compound	system	theory	remark	0/-2 trap level above the valence band edge of 4H-SiC [eV]
Si vacancy near the interface of nitrided SiO2 on the polar faces of 4H-SiC	nitrided SiO2/4H-SiC interface 1 (Si face, (0001)), 3.2 Å into the 4H-SiC	TASK	one site in one model; the defect moves or rebonds away from this site; a broken-symmetry spin state; the same calculation in HSE06 missed its lab check	1.37